Simulation summary

According to r²SCAN, Hf$_2$FeSb [P2$_1$/m] has a density of states at the Fermi energy of 0.51 per eV per atom.
According to r²SCAN, ScAlGe [Pnma] has a density of states at the Fermi energy of 0.33 per eV per atom.
According to r²SCAN, TaFeCo [Imma] has a density of states at the Fermi energy of 1.13 per eV per atom.
At the r²SCAN level, W$_2$Mn$_{21}$C$_6$ [Fm$\bar{3}$m] shows a density of states at the Fermi energy of 0.41 per eV per atom.
At the r²SCAN level, MgPtAuIn [F$\bar{4}$3m] shows a density of states at the Fermi energy of 0.28 per eV per atom.
According to r²SCAN, Hf$_4$Mn$_3$Ru [P4/mmm] has a density of states at the Fermi energy of 0.61 per eV per atom.
At the r²SCAN level, Sc$_2$ZrCu$_3$ [Cmmm] shows a density of states at the Fermi energy of 0.74 per eV per atom.
According to r²SCAN, Hf$_4$Cu$_2$O [Fd$\bar{3}$m] has a density of states at the Fermi energy of 0.59 per eV per atom.
According to r²SCAN, BaZnAsO [P$\bar{3}$m1] has a density of states at the Fermi energy of 0.018 per eV per atom.
At the r²SCAN level, YZnSn$_2$ [P4/nmm] shows a density of states at the Fermi energy of 0.39 per eV per atom.
At the r2SCAN+rVV10 level, Ba$_6$HgTe$_3$I$_2$ [C2/m] shows a density of states at the Fermi energy of 0.37 per eV per atom.
According to r²SCAN, Y$_3$Sn$_2$Si$_2$ [C2/m] has a density of states at the Fermi energy of 0.44 per eV per atom.
According to r²SCAN, WPt$_9$Cu$_2$ [P4/mmm] has a density of states at the Fermi energy of 0.94 per eV per atom.
At the r²SCAN level, MgCu$_8$Sn$_3$ [P3m1] shows a density of states at the Fermi energy of 0.27 per eV per atom.
At the r²SCAN level, Ru$_2$Sn$_3$ [Pcca] shows a density of states at the Fermi energy of 0.036 per eV per atom.
According to r²SCAN, MgGa$_{12}$Al$_7$ [R$\bar{3}$] has a density of states at the Fermi energy of 0.35 per eV per atom.
According to r²SCAN, Na$_3$MnV$_2$Se$_6$ [C2/m] has a density of states at the Fermi energy of 0.27 per eV per atom.
At the r²SCAN level, Zr$_5$Si$_3$Bi [P6$_3$/mcm] shows a density of states at the Fermi energy of 0.38 per eV per atom.
According to r²SCAN, BaIr2Sn2 [P4/nmm] has a density of states at the Fermi energy of 0.53 per eV per atom.
According to r²SCAN, Zr2Cr4Co3C3 [C2/c] has a density of states at the Fermi energy of 0.60 per eV per atom.
At the r²SCAN level, Hf$_5$Ru$_4$Al [P4/mmm] shows a density of states at the Fermi energy of 0.48 per eV per atom.
At the r²SCAN level, Zr$_2$NiPdCu$_2$Al$_2$ [P$\bar{4}$m2] shows a density of states at the Fermi energy of 0.37 per eV per atom.
According to r²SCAN, YIr$_3$P$_2$ [C2/m] has a density of states at the Fermi energy of 0.20 per eV per atom.
At the r²SCAN level, Sr$_6$IrIn$_2$ [P2$_1$/c] shows a density of states at the Fermi energy of 0.54 per eV per atom.